Fm-3m Pt(111) on I4/mcm Zr2Si(001), fit 2 | r2SCAN+rVV10 | work of separation 5.65 J/m² | shortest distance across 2.59 Å | contact potential 1.76 eV
P63/mmc InGaO3(0001) on P212121 BaSiO3(001) | r2SCAN+rVV10 | work of separation 1.18 J/m² | shortest distance across 1.89 Å | interface dipole 1.30 eV
GdAlO₃(001) [Pnma]/Hf₂N₂S(01-11) [P-3m1] | r2SCAN+rVV10 | work of separation 1.34 J/m² | shortest distance across 2.06 Å | interface dipole -0.484 eV
Ta₅N₆(0001) [P6₃/mcm]/GaSb(111)B [F-43m], fit 2 | r2SCAN+rVV10 with HSE06 band edges (remark: this method failed a lab check: a barrier's change between two metals on one substrate) | electron barrier 0.347 eV | hole barrier 0.267 eV
KNdTe₂(10-14) [R-3m] deposited on GaN(110) [F-43m] | r2SCAN+rVV10 with HSE06 band edges (remark: 4f levels left out) | valence offset (film less substrate) 1.41 eV | conduction offset (film less substrate) -0.00430 eV
CaO(100) [Fm-3m]/SrY₂O₄(001) [Pnma] | r2SCAN+rVV10 | work of separation 1.20 J/m² | shortest distance across 2.40 Å | interface dipole -0.892 eV
AlInN₂(010) [Pmc2₁] [wurtzite (10-10)]/TlF(100) [Pbcm] | r2SCAN+rVV10 | work of separation 0.569 J/m² | shortest distance across 2.77 Å | interface dipole 0.733 eV
Ge/In0.5Ga0.5P on GaAs(110) | HSE06 + SOC | hole barrier from the first layer into the second 1.00 eV | calculated first layer's gap 0.711 eV | calculated second layer's gap 1.95 eV
Pd(111)/In₂O₃(110) (bixbyite type) stack | r2SCAN+rVV10 | spacing 1.99 Å
Au(111) [Fm-3m]/CuI(0001)A [P6₃mc] | r2SCAN+rVV10 (remark: this method failed a lab check: work of separation) | work of separation 0.930 J/m²
In(001) [I4/mmm]/PtS₂(0001) [P-3m1] | r2SCAN+rVV10 with HSE06 band edges (remark: this method failed a lab check: a barrier's change between two metals on one substrate) | electron barrier 0.441 eV | hole barrier 0.759 eV
Ag in Cu at 600 K | r2SCAN | free energy of segregation to grain boundaries -0.368 eV | segregation energy at the deepest site -0.613 eV | volume added per dissolved atom 6.21 Å³